First-principles data

| crystal | space group | case | method | remark | result |
|---|---|---|---|---|---|
| rock-salt MgO | - | zinc incorporated on the magnesium sublattice (Zn_Mg), charge +1, spin 1/2, about D2h symmetry, nucleus: Zn with 6 O at 2.02 to 2.13 Å, part of the defect, 2.02 Å from the atom with the most spin | r2SCAN on HSE06 geometries | the isotropic part lacks core polarization | ⁶⁷Zn Fermi contact parameter a -53.9 MHz; axial hyperfine parameter b(⁶⁷Zn) (where A∥ = a + 2b) 14.9 MHz |
| amorphous gallium zinc oxide with an atomic Ga:Zn ratio of 2:1 | - | O atom (bonded to 2 Ga and 1 Zn; 2.92 Å from the defect) at an O vacancy (charge 0; the missing O was bonded to 3 Ga; nearest metals Ga at 1.4 Å, Ga at 1.5 Å, Ga at 2.8 Å, Ga at 3.4 Å and Ga at 3.6 Å) | DFT-r2SCAN | not checked against measurements; a learned potential made the glass; includes a lasting rearrangement of the glass; with the core hole its sign may differ | initial-state contribution to the O 1s binding energy shift from the average over O atoms in the defect-free film -0.03 eV; defect-induced initial-state shift in the O 1s binding energy of the same atom -0.24 eV |
| low quartz (SiO2) | - | carbon–sulfur complex (C_O–S_O), charge +1, spin 1/2, about C1 symmetry, nucleus: O with 2 Si at 1.61 to 1.62 Å, 2.69 Å from the atom with the most spin | r2SCAN on HSE06 geometries | - | nuclear quadrupole coupling constant of ¹⁷O -4.77 MHz; spin density integrated over the atom's Voronoi cell 0.028 electrons |
| cubic BAs | F-43m | interstitial P, charge +1 | DFT-HSE06 | from a small supercell, whose images affect the defect strongly | nearest-neighbor P–B distance 1.78 Å; radial force constant of the shortest P–B pair 23.6 eV/Å²; d(P–As) for the 2 closest As atoms 2.21 Å; k_stretch(P–As) for the 2 nearest As atoms 12.8 eV/Å²; P–B distance (2nd to 3rd nearest B atoms) 2.56 Å; P–B stretching force constant for the 2nd to 3rd nearest B atoms 1.9 eV/Å² |